First-principles data

Calculations on glassy Fe0.75B0.18Ta0.07 with r²SCAN (remark: a learned potential made the glass) yield a harmonic lattice specific heat C_V at 100 K of 0.203 kJ/(kg K), a harmonic lattice specific heat C_V at 150 K of 0.284 kJ/(kg K), a harmonic lattice specific heat C_V at 200 K of 0.332 kJ/(kg K), a harmonic lattice specific heat C_V at 250 K of 0.362 kJ/(kg K), a harmonic lattice specific heat C_V at 300 K of 0.381 kJ/(kg K) and a harmonic lattice specific heat C_V at 400 K of 0.403 kJ/(kg K). Calculations on Te0.42Si0.41Ge0.17 glass with r2SCAN+rVV10 (remark: a learned potential made the glass; this method failed its lab check; its conductivities tend to be low) yield a κ_AF(600 K) of 0.165 W/mK. With r²SCAN, we obtain for glassy Co0.81B0.14W0.05 (remark: a learned potential made the glass) a harmonic lattice specific heat C_V at 100 K of 0.209 kJ/(kg K), a harmonic lattice specific heat C_V at 150 K of 0.287 kJ/(kg K), a harmonic lattice specific heat C_V at 200 K of 0.332 kJ/(kg K), a harmonic lattice specific heat C_V at 250 K of 0.360 kJ/(kg K), a harmonic lattice specific heat C_V at 300 K of 0.377 kJ/(kg K) and a harmonic lattice specific heat C_V at 400 K of 0.397 kJ/(kg K). Calculations on Te0.54Ge0.23Sb0.23 glass with r2SCAN+rVV10 (remark: a learned potential made the glass; this method failed its lab check; its conductivities tend to be low) yield a κ_AF(600 K) of 0.169 W/mK. With HSE06, we obtain for La-site Mo in O-La glass (40 at.% La, balance O) (site-averaged) (remark: this method missed its lab check; a learned potential made the glass) an ε_vert(-1→0) − E_VBM of 2.19 eV and an unrelaxed charge transition level, energy below E_CBM, -1 → 0 in the -1 geometry of 2.59 eV. With r2SCAN+rVV10, we obtain for Hf0.62Sr0.23Lu0.15O1.7 glass (remark: a learned potential made the glass) a mass density ρ_m of 8.234 g cm⁻³, a Young's modulus (Y) of 123.092 GPa, a mean cationic coordination number ⟨CN⟩ of 6.332, a bond length (mean) of 2.249 Å and an energy of formation of -3.668 eV atom⁻¹. Calculations on Te0.58As0.36Ga0.06 glass with r2SCAN+rVV10 (remark: a learned potential made the glass; this method failed its lab check; its conductivities tend to be low) yield an AF thermal conductivity at 300 K of 0.139 W/mK and an α(300 K) of 0.113 mm²/s. Calculations on Al0.76Si0.12Zr0.12O1.62 glass with r2SCAN+rVV10 (remark: a learned potential made the glass; this method failed its lab check; its conductivities tend to be low) yield an AF thermal conductivity at 300 K of 1.26 W/mK and an α(300 K) of 0.527 mm²/s. With r2SCAN+rVV10, we obtain for Te0.4Se0.34As0.26 glass (remark: a learned potential made the glass) an average Born effective charge of As of 1.75 e, an average Born effective charge of Se of -1.43 e and an average Born effective charge of Te of 0.07 e. Calculations on Fe0.56B0.27Ge0.11C0.06 glass with r²SCAN (remark: a learned potential made the glass) yield a harmonic lattice specific heat C_V at 100 K of 0.235 kJ/(kg K), a harmonic lattice specific heat C_V at 150 K of 0.335 kJ/(kg K), a harmonic lattice specific heat C_V at 200 K of 0.401 kJ/(kg K), a harmonic lattice specific heat C_V at 250 K of 0.446 kJ/(kg K), a harmonic lattice specific heat C_V at 300 K of 0.476 kJ/(kg K) and a harmonic lattice specific heat C_V at 400 K of 0.514 kJ/(kg K). Calculations on amorphous Ge39Te32Se29 with r2SCAN+rVV10 (remark: a learned potential made the glass) yield a harmonic lattice specific heat C_V at 100 K of 0.199 kJ/(kg K), a harmonic lattice specific heat C_V at 150 K of 0.231 kJ/(kg K), a harmonic lattice specific heat C_V at 200 K of 0.247 kJ/(kg K), a harmonic lattice specific heat C_V at 250 K of 0.255 kJ/(kg K), a harmonic lattice specific heat C_V at 300 K of 0.259 kJ/(kg K) and a harmonic lattice specific heat C_V at 400 K of 0.264 kJ/(kg K). Calculations on Si0.38Te0.37Se0.25 glass with r2SCAN+rVV10 (remark: a learned potential made the glass) yield a mass density ρ_m of 3.799 g cm⁻³, a Young's modulus (Y) of 16.750 GPa, a mean number of nearest neighbours of 2.777, a bond length (mean) of 2.432 Å and an energy of formation of -0.130 eV atom⁻¹.